Calculated properties

compound; space group; case; theory; remark; result
RuIr; P-3m1, #164; (0001) in-plane biaxial strain of -3%, no out-of-plane cell relaxation; r2SCAN meta-GGA; doubtful: the average over energy may be far from the value at the Fermi level itself, and can even change the other way; density of states within about 0.2 eV of the Fermi energy 0.802 states/eV per atom
Ag2Sb2SeS5; Cm, #8; pressurized to 3 GPa; rMS-RPBEl; -; density of states within about 0.2 eV of the Fermi energy 0.495 states/eV per atom
La6CoSn2; P-62m; +1.5% biaxial strain in the (0001) plane; HSE06 hybrid DFT; -; "density of states within about 0.2 eV of the Fermi energy 1.012 states/eV per atom; elastic strain energy 3.253 meV atom⁻¹; average of the two in-plane principal stresses (tension taken as positive) 1.133 GPa"
AlB2-type YSi2; -; -; TPSS; -; "density of states within about 0.2 eV of the Fermi energy 0.570 states/eV per atom; average Fermi velocity 7.166 10⁵ m/s"